First-principles data

At the PBEsol level, monoclinic Bi4O4IBr3 in Pm shows a CBM effective mass of 0.56 m_e.
At the SCAN level, neutral antisite Ta on the Li sublattice in ferroelectric lithium tantalate in R3c (40-atom host supercell) shows a total magnetic moment per cell of 2 Bohr magnetons and a maximum atom-resolved spin moment of 0.704 Bohr magnetons.